DFT results

BaPr2NiO5 [Immm] by r²SCAN+U+rVV10 => elastic shear modulus 62 GPa, tensile modulus 160 GPa
tetragonal Ba₂Zr₆BCl₁₇ [I4/m] by r²SCAN+rVV10 => elastic shear modulus 18 GPa, tensile modulus 43 GPa
CsMgBr3 [P63/mmc] by r²SCAN+rVV10 => elastic shear modulus 8 GPa, tensile modulus 21 GPa
C49 TiSi2 [Cmcm] by DFT (PBEsol) => elastic shear modulus 116 GPa, tensile modulus 274 GPa; vs observed: TiSi2 (C49, Cmcm): Young's modulus 142 GPa (film, wafer curvature); TiSi2 (Fddd): shear modulus 115 GPa